Computed values

## Zn(C$_2$H$_5$)$_2$ adsorbed on the Mo(110) surface precovered with 3.6 × 10^14 N(CH$_3$)$_2$/cm², supercell area of 1.12 nm²
optB88-vdW//rev-vdW-DF2 results
remark: the same calculation in rev-vdW-DF2 missed its lab check on clean surfaces; the layer rearranges into a higher form than its reference, and a lower one may exist; an adsorbed state may be short-lived; it may split as it lands
change in adsorption energy from the clean surface (positive if weaker): 1.13 eV

## SiH3Cl adsorbed on Si-terminated MnP-type RhSi(011) (axes b < a < c) precovered with 12.6 Si per nm², 1.58 nm² cell
r2SCAN+rVV10//rev-vdW-DF2 results
remark: the same calculation in rev-vdW-DF2 missed its lab check on clean surfaces; an adsorbed state may be short-lived; the search may have missed a lower arrangement of the layer; the clean surface was searched harder than the layer; it binds differently on the clean surface
change in adsorption energy from the clean surface (positive if weaker): 0.33 eV